Simulation summary

Within M06-SX, ScGaAlN3 in P3m1 (-1% uniaxial strain along [1-100]) is found to have a computed smallest direct gap of 3.575 eV. SeO2 in Pmc21 (+2% uniaxial strain along [010]) was studied in HSE06+D3, where its computed smallest direct gap equals 5.553 eV.